DFT results

Zn2CdSSe2 (space group Cm, no. 8) / HSE06 / calculated E_g: 2.13 eV
Zn4PbTe2Se3 (space group Cm, no. 8) / r2SCAN / static ε_r: 11.6
ReLi2Cl6 (space group R-3, no. 148) / r2SCAN+D3(BJ) (remark: without LO-TO splitting) / ω_max(Γ): 345 1/cm
Al2Te2ClBr (space group Cm, no. 8) / rVV10 / m_h* (harmonic average over directions): 0.514 m0 / polycrystalline shear modulus in the Voigt-Reuss-Hill approximation: 7.40 GPa / aggregate Young's modulus Y (VRH): 19.16 GPa / ν (Hill average): 0.294
NbRb2CsSe3Te (space group Cm, no. 8) / r2SCAN+D3(BJ) / relative permittivity ε_r (electronic contribution, averaged over directions): 4.104 / n_avg (long-wavelength limit, mean over directions): 2.026
PtIrSi (space group F-43m) / PBEsol / density of states N(E) averaged over approximately E_F ± 0.2 eV: 0.295 states/eV per atom / Fermi velocity averaged over the Fermi surface: 10.47 10⁵ m/s / polycrystalline shear modulus in the Voigt-Reuss-Hill approximation: 98.14 GPa / aggregate Young's modulus Y (VRH): 261.6 GPa / stiffness matrix element C11: 486.3 GPa / stiffness matrix element C12: 147.9 GPa
In2GaN3 (space group Cmc21) / PET-MAD-S 1.6 (machine-learned potential) / cell volume per atom: 14.0 Å³/atom
BiSr2LiO (space group P4/mmm, no. 123) / r2SCAN (remark: doubtful: the gap is so narrow that the bands may be inverted) / m_e*: 0.15 m0
GeSi3 (space group I-42d, no. 122), +1.5% uniaxial deformation along [100] / LDA / lowest q = 0 optical phonon frequency ν_opt (minus sign if imaginary): 114.5 1/cm
Mg3Ba3Sb2AsH3 (space group R3, no. 146) / PBEsol (remark: without LO-TO splitting) / ω_max(Γ): 942 1/cm
L12 trinickel silicide, sheared by +2.25% between the [110] and [001] axes / MACE-MPA-0 (machine-learned potential) (remark: without LO-TO splitting) / ω_max(Γ): 304 1/cm
Eu2O2Se (space group P-3m1), -2% uniaxial strain along [11-20] / PBEsol / density of states N(E) averaged over approximately E_F ± 0.2 eV: 1.926 states/eV per atom / spin polarization near the Fermi level: 98.13 % / highest spin magnetic moment among all atomic sites: 6.129 Bohr magnetons / ΔE vs. the undeformed cell: 2.302 meV per atom / applied uniaxial stress (σ > 0 for tension): -2.092 GPa